First-principles data

[r2SCAN+rVV10] m-ZrO2(-111) hydroxylated with 4.5 bridging OH nm⁻², reaction O-H* + Ru(tmm)(CO)3 → O-Ru(CO)3(tmm·H)* (Ru(tmm)(CO)3 = tricarbonyl(trimethylenemethane)ruthenium) at a full inhibitor layer of aniline (bound by aniline + OH* → C6H6N* + H2O; 2.3 per nm²), less one molecule per cell,, slab cell with a surface area of 1.33 nm² (remark: other bonds change too): Bader charge of the reacting O atom at the transition state = -1.23 e, Bader charge of the reacting H atom at the transition state = 0.45 e, Bader charge of the reacting Ru atom at the transition state = 0.91 e, Bader charge of the reacting C atom at the transition state = -0.31 e
[HSE06-D3(BJ)//r2SCAN+rVV10] Si(100)(2×1) with two Cl atoms per dimer (one on each Si), etch step (*Ge)(*Si)(*SiCl)SiCl + HCl(g) → (*Ge)(*SiCl)SiCl2 + *SiH (HCl breaking the Si-Si back bond; Ge in place of one of the site's Si neighbours), 1.18 nm² slab model (remark: not checked against measurements): adsorption energy E_ads before reaction (negative = exothermic) = -0.17 eV, product energy relative to the separated reactants = 0.17 eV
[RPBE on r2SCAN+rVV10 geometries] tetragonal P4mm PbTiO3(001) ferroelectric capacitor with Pt(001) electrodes under short-circuit boundary conditions, 13 cation planes thick, ending in PbO, fcc Pt strained to fit the film, abrupt single-domain model (remark: not checked against measurements): electric field across the film thickness (negative when opposing the polarisation) = -1.4 MV/cm
[r2SCAN + transition-state theory with a kT/h prefactor] regular O site near the interface between amorphous InGaZnO4 and amorphous SiO2 on top of it, 5.6 Å into the amorphous SiO2 from interface 2, total charge +1, reaction: among the atoms of O-H, a step that breaks O-H and forms O-H (remark: one path at one site in one model; a more direct path may be much lower; not checked against measurements): log10 of the ZPE-corrected forward rate constant in s⁻¹ at 125 °C = 8.2, log10 of the ZPE-corrected forward rate constant in s⁻¹ at 400 °C = 10.3
[r2SCAN on r2SCAN+rVV10 geometries] clean NiSi(010) (Pnma setting, b the shortest axis), surface Si atom (bonded to 4 Ni, and to S of the adsorbate; level with the adsorbate-free surface's top heavy atom) beside reacted EtSH (split into C2H5S (on Si) and H (on Si)), surface coverage 0.89 nm⁻² (remark: the thin slab distorts; the surface is metastable, as it has a lower form; other products may be lower): ground-state Bader charge of Si = 0.73 e, Si Bader charge (core-hole state, incl. hole charge) = -0.09 e
[r2SCAN+rVV10] Mo(110) with 3.6 Cl per nm² on its terrace, etch step *MoCl3 + *Cl → MoCl4(g) (the Mo is an adatom, and takes Cl from the terrace), 1.12 nm² cell (remark: the open-shell product is less sure): zero-point correction to the reaction energy to the separated products = -0.03 eV
[HISS + transition-state theory with r2SCAN prefactors] O vacancy in amorphous In–Ga–Zn–O with a cation ratio In:Ga:Zn of 1:3:6, 154-atom supercell, sample 5 (remark: a learned potential made the glass; not checked against measurements): log10 D_eff [cm²/s] (T = 100 °C, EF = CBM, trapping at q = 0) = -34.4, log10 D_eff [cm²/s] (T = 200 °C, EF = CBM, trapping at q = 0) = -27.2, log10 D_eff [cm²/s] (T = 300 °C, EF = CBM, trapping at q = 0) = -22.4, log10 D_eff [cm²/s] (T = 400 °C, EF = CBM, trapping at q = 0) = -19.0
[r2SCAN+rVV10] amorphous Si3N4 with 4.3 NH2 and 4.3 NH per 100 Å² of surface, reaction N-H* + AlMe2(OiPr) → N-AlMe(OiPr)* + CH4 (AlMe2(OiPr) = isopropoxodimethylaluminium), slab cell with a surface area of 1.16 nm² (remark: its edge-sharing tetrahedra may be unusually reactive; one patch of a glass that a learned potential made; the slab has a lower form): interatomic distance across the newly formed Al–N bond in the relaxed product = 1.88 Å
[harmonic transition-state theory on optB88-vdW//rev-vdW-DF2] CHOH* → HCO* + H* on the Sc/Si-terminated ScSi(010) surface (lattice constants c < a < b) (remark: the same calculation in rev-vdW-DF2 missed its lab check on barriers; the program warned about an electronic state): log10(k1/s⁻¹), forward step, T = 200 °C = 8.7, log10(k1/s⁻¹), forward step, T = 300 °C = 9.6, log10(k1/s⁻¹), forward step, T = 400 °C = 10.1, log10 of the site-normalized backward rate constant in s⁻¹ at unit coverages, 300 °C = -4.2
[r2SCAN on HSE06 geometries] zinc(II) oxide, Pt-for-Zn substitution (Pt_Zn), charge +1, spin 1/2, about Cs symmetry, nucleus: O with 4 Zn at 1.97 to 1.98 Å, 5.2 Å from the atom with the most spin, mean of 2 alike (remark: rough, as it's sensitive to the k-mesh; in a test radical the isotropic part was over 25% off the all-electron value): isotropic ¹⁷O HFCC = -6.10 MHz, ¹⁷O anisotropic hfi parameter (A∥ − a)/2 = -1.50 MHz
[optB88-vdW//rev-vdW-DF2] OC(O)CC(O)CF2O* dissociation to OC(O)CC(O)CFO* + F* at the (111) surface of copper (remark: the same calculation in rev-vdW-DF2 missed its lab check): transition-state energy relative to the adsorbed reactant = 0.09 eV
[ωB97M-V//PBE0-D3(BJ)] the gas-phase reaction SiH2(NMe2)2 → Si(NMe2)2 + H2: ΔrH(298 K) = 131.7 kJ mol⁻¹, free energy change ΔG for the reaction at 298 K, 1 bar = 98 kJ mol⁻¹, free energy change ΔG for the reaction at 500 K, 1 bar = 74 kJ mol⁻¹, free energy change ΔG for the reaction at 700 K, 1 bar = 48 kJ mol⁻¹
[rev-vdW-DF2//r2SCAN+rVV10] α-cristobalite SiO2(101) with 4.9 single silanols per nm², reaction O-SiMe3* + Hf(NEtMe)4 → O-Hf(NEtMe)3* + SiMe3(NEtMe) (inhibitor's displacement; following O-H* + SiMe3(NMe2) → O-SiMe3* + HNMe2; the grafted Si is bonded to one O of the surface), 1.63 nm² cell (remark: not checked against measurements; a higher saddle may lie on the way): activation energy with respect to the adsorbed reactant = 2.41 eV, energy of the transition state above the separated reactants = 1.42 eV
[r²SCAN] amorphous In-Ga-Zn oxide (In:Ga:Zn = 1:3:2), Ga atom (neighbours O at 1.83, 1.83, 1.87 and 1.88 Å; nearest metal Zn at 3.00 Å; 3.16 Å from the defect) at an O vacancy holding two H (charge +1; as two H on metals; the missing O was bonded to 1 In, 1 Ga and 2 Zn; nearest metals Ga at 1.7 Å, Zn at 1.9 Å, Zn at 2.3 Å, In at 2.8 Å and Zn at 3.5 Å) (remark: a learned potential made the glass; this method's Ga and In couplings were 30 to 70% too small in two measured radicals; the isotropic part lacks core polarization; this form is never the stable one in HSE06): isotropic hyperfine parameter for ⁶⁹Ga = -23.9 MHz, smallest-magnitude principal value of the ⁶⁹Ga hyperfine tensor = -20.7 MHz, intermediate-magnitude ⁶⁹Ga A-tensor principal component = -25.5 MHz, largest-magnitude principal value of the ⁶⁹Ga hyperfine tensor = -25.7 MHz
[r2SCAN molecular dynamics] ordered Si0.5Ge0.5 (F-43m, No. 216), primary knock-on germanium atom, single 17.2 eV recoil event, 4 Si nearest neighbours, 144-atom supercell at 0 K, initial velocity ~3° from [100] and 52° from the vector to one of those neighbours, aimed to miss the Si atom 4.2 Å ahead by 1.8 Å: time of maximum E_pot = 135.4 fs, distance between the recoiling atom and its original site at the time of maximum PE = 3.94 Å, Ge–Ge distance of closest approach in the simulation cell = 2.09 Å, d_min(Ge–Si) reached in the cell = 2.05 Å, Si–Si distance of closest approach in the simulation cell = 2.14 Å
[LDA] bilayer of α-In2Se3 (fourfold side up) on α-In2Se3 (fourfold side down) in AbBcA CaBbC stacking, atomic planes listed from the bottom, A/B/C for anions and a/b/c for cations (remark: not checked against measurements): energy relative to AbBcA BcAaB stacking = 22.66 meV per unit cell, perpendicular distance between facing atomic planes of neighbouring layers = 2.883 Å, interlayer shear frequency ωS in the rigid-layer model = 11.8 cm-1, out-of-plane rigid-layer mode frequency = 23.9 cm-1